Computed values

gaseous Si3H8, name: trisilane by binary-encounter-Bethe (BEB) theory on Hartree-Fock orbitals with an ωB97M-V threshold (remark: this method missed its lab check) → maximum total electron ionization cross section σ_max 12.9 Å²
ZrHfO4 (#7), pair made of F at the O position and Si at the Hf position (F_{O}–Si_{Hf}), polar orthorhombic phase, Hf and Zr in alternate (001) planes, charge 0, spin 1/2, on the O site with 2 Hf and 1 Zr at a mean 2.11 Å, about C1 symmetry, nucleus: O with 1 Si at 1.70 Å and 2 Zr at 2.11 to 2.26 Å, 1.7 Å from the atom with the most spin by DD-PBE0 on HSE06 geometries (remark: this charge is never the stable one) → ¹⁷O isotropic hyperfine coupling constant -41.3 MHz, ¹⁷O anisotropic HFCC A_aniso (A∥ = A_iso + 2A_aniso) -6.09 MHz, ¹⁷O quadrupole coupling constant -3.11 MHz, Voronoi spin population of the atom 0.040 electrons
MgO(100)-supported Bi_3 cluster (bare support), lowest form found, unreacted with the surface by rev-vdW-DF2 (remark: the same calculation in r2SCAN+rVV10 missed its lab check; the flat form isn't level) → binding energy per atom relative to isolated adatoms (positive = bound) 1.52 eV, single-atom removal energy, referenced to an isolated adatom on the surface 2.12 eV, binding energy per atom relative to free atoms (positive = bound) 2.04 eV
fluorinated monoclinic HfO2(001), with 7.6 bridging F per nm², F atom (bonded to B) of intact adsorbed BF3, coverage 0.95 per nm² by PBEsol ΔSCF on r2SCAN+rVV10 geometries (remark: its lab check passed, but had no case like this; one of several forms of this termination; the surface is metastable, as it has a lower form) → F 1s binding energy (referenced to the vacuum level of the adsorbate-free surface, calibrated to one measured line) 691.96 eV
bare (111)-oriented aluminum surface, Cl atom (bonded to Al of the surface) of the adsorbed product of the step WCl5 → WCl4* + Cl*, coverage 0.91 per nm² by r2SCAN+rVV10 (remark: the product may have lower forms) → Cl(adsorbate)-Al(surface) bond distance 2.18 Å, perpendicular height above the outermost heavy atom of the adsorbate-free substrate 2.5 Å
cubic BAs, H in an interstitial position (H_{i}), charge +1, Cs symmetry, local vibrational mode: the 2nd highest of 3 by r2SCAN meta-GGA (remark: less sure, as it changed much with one k-point) → harmonic vibrational frequency 903 cm⁻¹, harmonic frequency with ¹⁰B replacing one ¹¹B atom 1.26 Å from the defect's H 917 cm⁻¹
WCl5(ads) on freestanding ML-WSe2, coverage 0.66 per nm², intact by r2SCAN+rVV10 (remark: not checked against measurements; the gap nearly closes, so it's sensitive to the cell and method) → ΔE_ads (negative means binding) -0.49 eV
bare NiSi(010), in the setting Pnma, whose b is the shortest axis, S atom (bonded to 4 F, and to 2 Si of the surface) of intact adsorbed SF4, coverage 0.89 per nm² by RPBE ΔSCF on r2SCAN+rVV10 geometries (remark: not checked against measurements; the thin slab distorts; the surface is metastable, as it has a lower form; at best metastable, as a reacted form is lower) → work-function-corrected S 2p3/2 binding energy shift vs. S with 4 bonded F neighbours in SF4 vapour (Φ of the adsorbate-free surface added) -5.69 eV
Al2SbAs (#115), Zn at the Al position (Zn_{Al}), an ordered alloy by DD-RSH-CAM (remark: this charge state isn't settled) → shortest Zn–As separation, defect charge +1 2.46 Å, displacement of Zn from the lattice site in charge state +1 0.20 Å
Pt (Fm-3m), step along [011] on the (100) surface, unreconstructed, one layer high, from the vicinal (3 -1 1) surface with terraces 4.2 Å wide by r2SCAN+rVV10 on rescaled PBEsol geometries (remark: rough, as it depends on the slab's thickness; such dipoles came out smaller than the few measured ones) → step dipole moment per repeat unit (positive when it reduces the work function) 0.051 D
4H-SiC (#186), pair made of As at the Si position and P at the Si position (As_{Si}–P_{Si}), in its lowest form at each charge by HSE06 hybrid DFT (remark: the pair may not be bound; its two charges lie on unlike sites or axes; not checked against measurements) → defect level E(+2/0) − Ev, hydrostatic strain with ΔV/V₀ = -1.5% 2.890 eV, defect level E(+2/0) − Ev, hydrostatic strain with ΔV/V₀ = +1.5% 2.762 eV, (+2/0) charge transition level above the VBM at -2% biaxial strain in the (001) plane 2.872 eV, (+2/0) charge transition level above the VBM at +2% biaxial strain in the (001) plane 2.535 eV, defect level E(+2/0) − Ev in the most stable orientation, uniaxially stressed along [100] to -1% strain 2.758 eV, defect level E(+2/0) − Ev in the most stable orientation, uniaxially stressed along [100] to +1% strain 2.734 eV
amorphous ZrF4, ligand transfer F* + Si(CH3)4 → CH3* + SiF(CH3)3, which hands CH3 to a top Zr atom (originally bonded to 6 F), 1.39 nm² cell by transition-state theory on ωB97M-V//r2SCAN+rVV10 (remark: r2SCAN+rVV10 missed its lab check on barriers; one site of one small amorphous model) → log10 of the rate coefficient in s⁻¹ for crossing the activation barrier from the adsorbed state, 150 °C -6.9, log10 of the rate coefficient in s⁻¹ for crossing the activation barrier from the adsorbed state, 250 °C -3.4, log10 of the rate coefficient in s⁻¹ for crossing the activation barrier from the adsorbed state, 350 °C -1.0
GaInZnO4 (#160), As at the Zn position (As_{Zn}), ordered model, charge +3, no free-carrier scattering, 1e20 defects/cm³ by PBEsol (partly with r2SCAN force constants) + T-matrix and Boltzmann transport (remark: the same calculation in r2SCAN missed its lab check on dopants that give free carriers; the real, disordered material conducts heat much less well) → mean rate of pure mass-difference scattering of phonons by defects at 1.5 THz 0.014 ns⁻¹, mean rate of pure mass-difference scattering of phonons by defects at 4 THz 4.0 ns⁻¹
α-quartz SiO2, pair made of C at the Si position and an O-site vacancy (C_{Si}–V_{O}), net spin 0 μB at charge 0 and 1 μB at charge -1, in a metastable form at charge -1 by DD-r2SCAN → trap level Et − Ev (1-/0) 9.04 eV, trap depth Ec − Et (1-/0) 1.54 eV
amorphous oxide with a metal composition of In:Ga:Zn = 10:1:1, O atom (bonded to 4 In; 2.86 Å from the defect) at an O vacancy holding one H (charge -1; as H on metal; the missing O was bonded to 4 In; nearest metals In at 2.0 Å, In at 2.4 Å, Zn at 2.6 Å, In at 2.8 Å and In at 2.8 Å) by HSE06 on r2SCAN geometries (remark: such values missed their lab check; a learned potential made the glass; it may ionize in a larger cell; metals trap two of the electrons, and in HSE06 such forms are almost never as stable as charge +1; includes a lasting rearrangement of the glass) → C_Q (e²qQ/h) of ¹⁷O -4.20 MHz
bixbyite In2O3 (#206), pair made of Si at the In position and an In-site vacancy (Si_{In}–V_{In}), charge -2, C1 symmetry, local vibrational mode: the 3rd highest of 4 by PBEsol at r2SCAN's lattice (remark: its lab check passed, but had no case like this) → harmonic vibrational frequency 771 cm⁻¹
gaseous NC4H8, name: the neutral radical of the pyrrolidino ligand by binary-encounter-Bethe (BEB) theory on G0W0 levels//ωB97X-D3(BJ) (remark: not checked against measurements) → Maxwell-averaged electron ionisation rate coefficient ⟨σv⟩ at Te = 2 eV 2.5e-16 m³/s, Maxwell-averaged electron ionisation rate coefficient ⟨σv⟩ at Te = 3 eV 2.2e-15 m³/s, Maxwell-averaged electron ionisation rate coefficient ⟨σv⟩ at Te = 5 eV 1.6e-14 m³/s, Maxwell-averaged electron ionisation rate coefficient ⟨σv⟩ at Te = 10 eV 8.5e-14 m³/s
V_Si near the interface of coherently strained Si on Si0.75Ge0.25(001), 2.1 Å into the Si0.75Ge0.25 from interface 1, at a site bonded to 4 Si by HSE06 hybrid DFT (remark: one site in one model; a nearby site is lower; a lower state of another sort isn't counted; this method missed its lab check) → defect level above the Si0.75Ge0.25 VBM for a change of charge from 0 to -1 with atoms frozen in the initial-state geometry 0.67 eV, E_relax after vertical transition (0 → -1) 0.20 eV, defect level above the Si0.75Ge0.25 VBM for a change of charge from -1 to 0 with atoms frozen in the initial-state geometry 0.37 eV, E_relax after vertical transition (-1 → 0) 0.11 eV, configuration-coordinate difference ΔQ between the 0 and -1 charge states 3.4 amu^½ Å
a free-standing (110) film of 6 cation layers cut from rutile (P42/mnm) TiO2, 2×1 cell, bare, doped with 1 N for O and 1 F for O per 38 Å² cell, dopants in the second cation layer by one-shot HSE06 on r2SCAN+rVV10 orbitals and geometries (remark: not checked against measurements; one-shot gaps come out too wide in this compound; the k-mesh can miss a band edge) → EEA at the dopant-side face 4.35 eV, far-side electron affinity 4.35 eV, computed energy gap (counting any surface states) 3.81 eV
dangling bond of N3≡Si• type near the Si3N4 interface with both polar faces of Al0.25Ga0.75N, 5.1 Å into the amorphous Si3N4 from interface 2, the N face, (000-1), of Al0.25Ga0.75N against Si3N4, total charge 0, reaction: Si• + NH3 → Si-NH2 + H by HSE06 hybrid DFT (remark: one path at one site in one model; the bonds that change differ from those named; an end point may not be fully relaxed; not checked against measurements) → ΔETS vs. DB⁰ + NH3(g) 1.10 eV, FS energy referenced to the separated reactants, neutral dangling bond and gas-phase NH3 0.88 eV
amorphous gallium zinc oxide with an atomic Ga:Zn ratio of 2:1, Zn atom (bonded to 3 O; to 4 O without the defect; 2.58 Å from the defect) at an O vacancy (charge 0; the missing O was bonded to 2 Ga and 1 Zn; nearest metals Ga at 1.5 Å, Ga at 1.7 Å, Zn at 2.6 Å, Zn at 3.2 Å and Ga at 3.6 Å) by HSE06 on r2SCAN geometries (remark: such values missed their lab check; a learned potential made the glass) → nuclear quadrupole coupling constant C_Q of ⁶⁷Zn 55.7 MHz
(0001)-oriented β-Si3N4 with surface concentrations of 6.0 × 10¹⁴ OH/cm² and 6.0 × 10¹⁴ NH/cm², C atom (in C8H25N4Zr; bonded to 3 H and N; one of 8 alike) of reacted Zr(NMe2)4 (turned into C8H25N4Zr (with H from the slab, on O)), coverage 0.67 per nm² by HSE06 ΔSCF on r2SCAN+rVV10 geometries (remark: not checked against measurements; the surface is metastable, as it has a lower form; other products may be lower) → C 1s XPS binding-energy shift referenced to the 8-atom mean for C bonded to 3 H and N in gaseous Zr[N(CH3)2]4 0.13 eV
amorphous In-Ga-Zn oxide (In:Ga:Zn = 1:3:6), Zn atom (bonded to 4 O; to 5 O without the defect; 2.60 Å from the defect) at an O vacancy holding two H (charge +2; as one H on metal and a hydroxyl; the missing O was bonded to 1 Ga and 3 Zn; nearest metals Ga at 1.6 Å, Zn at 2.1 Å, Zn at 2.1 Å, Zn at 2.6 Å and In at 3.4 Å) by r2SCAN meta-GGA (remark: not checked against measurements; a learned potential made the glass; without the cell's charged background, about 0.2 eV higher per unit of positive charge; with the core hole its sign may differ) → Zn 1s binding energy shift in the initial-state approximation, relative to the Zn mean in the pristine film 0.09 eV, Zn 1s BE shift (initial state only, same atom, defective minus pristine) 0.19 eV
amorphous oxide with a metal composition of In:Ga:Zn = 3:2:1, In atom (bonded to 7 O; 3.96 Å from the defect) at interstitial H (charge +1; as a hydroxyl; nearest metals In at 2.3 Å, In at 2.5 Å, In at 2.6 Å, Zn at 2.7 Å and In at 2.8 Å) by HSE06 on r2SCAN geometries (remark: such values missed their lab check, which had only other elements; a learned potential made the glass) → ¹¹⁵In NMR quadrupolar coupling parameter C_Q 168 MHz
single Fe adatom at a square-microfacet (A-type) step on the Au(111) surface by transition-state theory on r2SCAN+rVV10 (remark: this method missed its lab check on barriers; the adatom is metastable, as it's lower once it enters or rearranges the surface) → hopping rate per path along the step edge, at its foot, at 25 °C 1500 s⁻¹, hopping rate per path along the step edge, at its foot, at 100 °C 120000 s⁻¹, hopping rate per path along the step edge, at its foot, at 250 °C 1.7e+07 s⁻¹, hopping rate per path along the step edge, at its foot, at 400 °C 2.6e+08 s⁻¹
initially clean Cu(100) with 7.9 Cl atoms added per nm², recoil ejection of Cu from the surface, kick along the outward normal to the Cu atom, which has 8 Cu-Cu and 2 Cu-Cl bonds to the surface and lies 1.66 Å below the highest atom, 1.01 nm² cell at 0 K, one trajectory after a recoil of 6.237 eV, the departing fragment being the kicked atoms with any ligands that hung on them, less any that have broken away by r2SCAN molecular dynamics → local magnetic moment of the ejected fragment (atomic spheres) at 107.72 fs 0.00 Bohr magnetons, local magnetic moment of the ejected fragment (atomic spheres) at 136.91 fs 0.00 Bohr magnetons, local magnetic moment of the ejected fragment (atomic spheres) at 163.32 fs 0.00 Bohr magnetons, local magnetic moment of the ejected fragment (atomic spheres) at 189.18 fs 0.00 Bohr magnetons
aqueous-phase HF attack that cleaves the Sc–O bond of the Sc-silicate model cluster Sc(OH)2(H2O)-OSi(OH)3, 3 further explicit waters, etchant at 1 mol/L, a path on which the metal first binds the new group by ωB97M-V/C-PCM//B3LYP-D4 (remark: this method missed its lab check; includes the metal's uptake of water; the metal may hold too few waters; forms with a further bridge, which can be much lower, were left out) → reactant-complex free energy at 25 °C, referenced to the free reactants -77.6 kJ/mol, relative Gibbs energy of TS1 (Sc-F formation, 25 °C, separated reactants taken as zero) -42.7 kJ/mol, free energy at 25 °C of the intermediate with the bond unbroken and a new non-aqua ligand on the metal centre, relative to the isolated reactants -110.3 kJ/mol, Gibbs energy at 25 °C of the second transition state, where the scandium–oxygen bond breaks, referenced to infinitely separated reactants -55.2 kJ/mol, ΔG(separated reactants → product complex) at 25 °C -91.3 kJ/mol
amorphous In-Ga oxide (In:Ga = 3:1), O atom (neighbours In at 2.12 Å (which has 5 O), In at 2.15 Å (5 O), In at 2.21 Å (5 O), In at 2.58 Å (7 O)), defect-free, quenched sample 5 by r2SCAN ΔSCF (remark: not checked against measurements; a learned potential made the glass) → O 1s chemical shift in binding energy, referenced to the average of all O sites in the defect-free film -0.56 eV
C-type Sc2O3, pair made of H in an interstitial position and H in an interstitial position (H_{i}–H_{i}), charge 0, atom: O with 4 Sc at 2.07 to 2.17 Å, 2.2 Å from the defect by r2SCAN ΔSCF (remark: such values missed their lab check) → O 1s core-level binding energy shift from the defect-free crystal -0.10 eV, initial-state component of the oxygen 1s XPS chemical shift, referenced to the defect-free host -0.08 eV, core-hole screening component of the oxygen 1s XPS chemical shift vs. the defect-free crystal -0.02 eV
surface dissociation step TiI4* + * → TiI3* + I* on Si/Ti-terminated Ti5Si3(0001) by harmonic transition-state theory on rev-vdW-DF2 (remark: this method missed its lab check on barriers; the program warned about an electronic state; it probably has a faster way to split; no saddle, as the path falls straight to the products; further bonds break past the saddle) → base-10 logarithm of the forward reaction rate constant in s⁻¹ at 200 °C 13.0, base-10 logarithm of the forward reaction rate constant in s⁻¹ at 300 °C 12.9, base-10 logarithm of the forward reaction rate constant in s⁻¹ at 400 °C 12.8, common logarithm of the rate constant of the back reaction in s⁻¹ per site, at 300 °C and unit coverages -6.4
reaction Ru(acac)2(CO)2* + H* → Ru(acac)(CO)2* + Hacac* on Ru(10-11), Hacac: acetylacetone (enol), acac: acetylacetonate by r2SCAN+rVV10//rev-vdW-DF2 (remark: the same calculation in rev-vdW-DF2 missed its lab check; the path may rise further; the barrier may be far too high, as the path may not begin at the reactant's lowest pose; only an estimate, as no saddle converged) → transition-state energy relative to the separately adsorbed reactants 1.97 eV
Nb–tBu bond cleavage in gaseous Nb(tBu)Cl4 to form NbCl4 and tBu by ωB97M-V//ωB97X-D3(BJ) (remark: not checked against measurements) → energy required to break the bond at T = 0 K 1.12 eV